Simulation summary

Compound; Case; Functional; Remark; E_opt(+1 → 0) above E_V of 4H-SiC [eV]; Structural relaxation energy after vertical charging, q = +1 to q = 0 [eV]; Configuration coordinate displacement ΔQ for the +1/0 transition [amu^½ Å]
H interstitial at SiO2/4H-SiC interfaces on the two polar faces; depth 3.1 Å in the amorphous SiO2 from interface 2 with the C-face (000-1) 4H-SiC, bonds to 1 O when charged +1, to 1 O when charged -1; HSE06; "one site in one model; its rebonding leaves an atom further out short of a bond; the H stays a proton, with its electrons on the stack's own atoms; this method missed its lab check"; 0.58; 0.40; 1.3